r²SCAN+rVV10 predicts that butanethiol adsorbed on amorphous SiO₂ surface with a Si-CH₃ density of 4.1 nm⁻² (surface cell area 1.45 nm²) (remark: one patch of a glass that a learned potential made; the slab may have a lower form) has an adsorption-induced change in cell dipole moment, positive with the positive end outward of -0.10 e Å, an adsorption-energy ZPE correction of 0.03 eV and an entropy change on adsorption (harmonic approximation, 250 °C, 1 bar) of -165 J/(mol K).